Calculated properties

Calculations on copper germanium telluride (Cu₂GeTe₃) (Imm2) (+1% strain along the [001] axis, no transverse cell relaxation) with r2SCAN yield an average distance from each atom to its closest neighbor of 2.575 Å, a shortest center-to-vertex distance in the Ge coordination polyhedron of 2.621 Å and a d_max from Ge to its first coordination shell of 2.721 Å.

With PBEsol, we obtain for ordered CsBaAs₀.₅Sb₀.₅ (P4mm) (remark: doubtful) an average distance from each atom to its closest neighbor of 3.408 Å and an a-axis length of 5.725 Å.

With PBEsol, we obtain for La3Zn2Hg4 (C2/m) (on the lattice of La3Zn2In4) an average distance from each atom to its closest neighbor of 2.885 Å and an average distance from the Hg site to its first coordination shell of 3.132 Å.

With r2SCAN, we obtain for Y7Ir2Te2 (Imm2) (+1.5% biaxial strain in the (010) plane, other dimensions held) an average distance from each atom to its closest neighbor of 2.972 Å, a shortest center-to-vertex distance in the Ir coordination polyhedron of 2.875 Å and a d_max from Ir to its first coordination shell of 3.121 Å.

Calculations on KLa2MnO5 (Immm) (spins 120° spiral) with PBEsol yield an average distance from each atom to its closest neighbor of 2.229 Å.

Calculations on Pb3ZrTiSnO9 (Cm) (-1.5% biaxial strain in the (010) plane, other dimensions held) with r2SCAN yield an average distance from each atom to its closest neighbor of 2.067 Å, a shortest center-to-vertex distance in the Sn coordination polyhedron of 2.001 Å and a d_max from Sn to its first coordination shell of 2.087 Å.

With r2SCAN, we obtain for Cr₂Mn (C2/m) (biaxially strained by +3% in the (010) plane, cell otherwise fixed) an average distance from each atom to its closest neighbor of 2.455 Å, a shortest center-to-vertex distance in the Cr coordination polyhedron of 2.452 Å and a d_max from Cr to its first coordination shell of 2.485 Å.

With r²SCAN+rVV10, we obtain for WTe2 (Cmce) (on the lattice of MnTe2) an average distance from each atom to its closest neighbor of 2.757 Å and a ⟨d⟩ from the W site to its 6 NNs of 2.765 Å.

Calculations on PdCoO₂ delafossite (shear strain of +1.2% between the [11̄00] and [0001] directions) with r2SCAN yield an average distance from each atom to its closest neighbor of 1.921 Å, a shortest center-to-vertex distance in the Co coordination polyhedron of 1.896 Å and a d_max from Co to its first coordination shell of 1.898 Å.

Calculations on Sr₂ZnO₃ (P3̄m1) (fixed Ca₂ZnO₃ cell) with PBEsol yield an average distance from each atom to its closest neighbor of 2.265 Å and a ⟨d⟩ from the Sr site to its 6 NNs of 2.385 Å.

Calculations on Zr₂SnS₂Se₄ (P3m1) (fixed Zr₂TiS₂Se₄ cell) with r²SCAN+D3(BJ) yield an average distance from each atom to its closest neighbor of 2.629 Å and a ⟨d⟩ from the Sn site to its 6 NNs of 2.666 Å.

With r2SCAN, we obtain for Ti₂BN (Cmcm) (+3% strain along the [010] axis, no transverse cell relaxation) an average distance from each atom to its closest neighbor of 1.984 Å, a shortest center-to-vertex distance in the Ti coordination polyhedron of 2.052 Å and a d_max from Ti to its first coordination shell of 2.179 Å.

Calculations on ordered InAs₀.₄Sb₀.₆ (R3m) (fixed Ga₅As₂Sb₃ cell) with r2SCAN yield an average distance from each atom to its closest neighbor of 2.549 Å and a ⟨d⟩ from the In site to its 4 NNs of 2.583 Å.

Calculations on nickel(II) oxide (NiO) (R3̄m) (+1.5% strain along the [11̄00] axis, no transverse cell relaxation) with PBEsol yield an average distance from each atom to its closest neighbor of 2.065 Å, a shortest center-to-vertex distance in the Ni coordination polyhedron of 2.065 Å and a d_max from Ni to its first coordination shell of 2.081 Å.

Calculations on ordered ScAs₀.₅Sb₀.₅ (R3̄m) (biaxially strained by +1.5% in the (101̄0) plane, cell otherwise fixed) with r2SCAN yield an average distance from each atom to its closest neighbor of 2.817 Å, a shortest center-to-vertex distance in the Sb coordination polyhedron of 2.942 Å and a d_max from Sb to its first coordination shell of 2.960 Å.

With r2SCAN, we obtain for Sr4CuAg3Zn2 (Cm) (+2% biaxial strain in the (001) plane, other dimensions held) an average distance from each atom to its closest neighbor of 2.863 Å, a shortest center-to-vertex distance in the Sr coordination polyhedron of 3.278 Å and a d_max from Sr to its first coordination shell of 4.076 Å.

Calculations on Sn6NO (R-3) (on the lattice of V6NO) with PBEsol yield an average distance from each atom to its closest neighbor of 2.001 Å and a ⟨d⟩ from the Sn site to its 2 NNs of 2.004 Å.

With r2SCAN, we obtain for Sr2CuO2Cl2 (I4/mmm) (on the lattice of Ca2CuO2Cl2) an average distance from each atom to its closest neighbor of 2.362 Å and a ⟨d⟩ from the Sr site to its 4 NNs of 2.552 Å.

Calculations on RbBe₄As₃ (P4/mmm) (fixed CsBe₄As₃ cell) with PBEsol yield an average distance from each atom to its closest neighbor of 2.446 Å and a ⟨d⟩ from the Rb site to its 20 NNs of 3.839 Å.

With r²SCAN+rVV10, we obtain for Sc₂STe₂ (R3̄m) (biaxially strained by +1.6% in the (0001) plane, cell otherwise fixed) an average distance from each atom to its closest neighbor of 2.807 Å, a shortest center-to-vertex distance in the S coordination polyhedron of 2.795 Å and a d_max from S to its first coordination shell of 2.795 Å.

Calculations on ordered In₀.₂Al₀.₈P₀.₂Sb₀.₈ (R3m) (fixed GaAl₄PSb₄ cell) with r2SCAN yield an average distance from each atom to its closest neighbor of 2.566 Å and a ⟨d⟩ from the In site to its 4 NNs of 2.727 Å.

Calculations on Mg₂CdZn₄O₇ (R3m) (-4.5% strain along the [0001] axis, no transverse cell relaxation) with r2SCAN yield an average distance from each atom to its closest neighbor of 1.948 Å, a shortest center-to-vertex distance in the O coordination polyhedron of 1.919 Å and a d_max from O to its first coordination shell of 2.174 Å.

Calculations on Ir₂AlB (Cmcm) (fixed Ir₂GaB cell) with r2SCAN yield an average distance from each atom to its closest neighbor of 2.305 Å and a ⟨d⟩ from the Al site to its 13 NNs of 2.731 Å.

Calculations on TiVO₄ (Pmn2₁) (fixed VWO₄ cell) with PBEsol yield an average distance from each atom to its closest neighbor of 1.866 Å and a ⟨d⟩ from the Ti site to its 6 NNs of 1.959 Å.

Calculations on α-As2Te3 (C2/m) (+1.5% shear strain between [001] and [010]) with r²SCAN+D3(BJ) yield an average distance from each atom to its closest neighbor of 2.705 Å, a shortest center-to-vertex distance in the Te coordination polyhedron of 2.642 Å and a d_max from Te to its first coordination shell of 3.306 Å.

Calculations on Hf₂Ti₂NbN₅ (R3̄m) (biaxially strained by +2.4% in the (0001) plane, cell otherwise fixed) with r2SCAN yield an average distance from each atom to its closest neighbor of 2.213 Å, a shortest center-to-vertex distance in the N coordination polyhedron of 2.158 Å and a d_max from N to its first coordination shell of 2.290 Å.

With r2SCAN, we obtain for Ni₃Cu₅ (P4mm) (+2% strain along the [110] axis, no transverse cell relaxation) an average distance from each atom to its closest neighbor of 2.483 Å, a shortest center-to-vertex distance in the Ni coordination polyhedron of 2.468 Å and a d_max from Ni to its first coordination shell of 2.544 Å.

With HSE06, we obtain for MgZnHg4S2Se4 (Cm) (on the lattice of ZnCdHg4S2Se4) an average distance from each atom to its closest neighbor of 2.514 Å and a ⟨d⟩ from the Mg site to its 4 NNs of 2.531 Å.

Calculations on Zr₂GeC MAX phase (P6₃/mmc) (biaxially strained by +2.25% in the (0001) plane, cell otherwise fixed) with r2SCAN yield an average distance from each atom to its closest neighbor of 2.488 Å, a shortest center-to-vertex distance in the C coordination polyhedron of 2.343 Å and a d_max from C to its first coordination shell of 2.343 Å.

With r2SCAN, we obtain for Ba₂SH₂ (I4/mmm) (fixed Ra₂SH₂ cell) an average distance from each atom to its closest neighbor of 2.861 Å and a ⟨d⟩ from the Ba site to its 4 NNs of 2.697 Å.

With r2SCAN, we obtain for Ti₂Hf₂O₇ (C2/m) (fixed Lu₂Hf₂O₇ cell) an average distance from each atom to its closest neighbor of 2.012 Å and a ⟨d⟩ from the Ti site to its 6 NNs of 2.211 Å.

Calculations on SrGaSiH (P3m1) (ε_biax = -2.4% in the (101̄0) plane) with HSE06 (remark: doubtful: two programs disagree under PBEsol) yield an average distance from each atom to its closest neighbor of 2.086 Å, a shortest center-to-vertex distance in the Ga coordination polyhedron of 1.742 Å and a d_max from Ga to its first coordination shell of 1.742 Å.